Calculated properties

Ge(100)-(2×1):H (one H per dimer atom) with 3.1 O per nm² adsorbed, A = 1.28 nm² per surface cell | RPBE//r²SCAN+rVV10 (remark: a rebuilt layer, which a real surface needn't reach; r2SCAN+rVV10 missed its lab check on level shifts) | change in vacuum level on surface modification, aligned to the potential in the slab interior 0.17 eV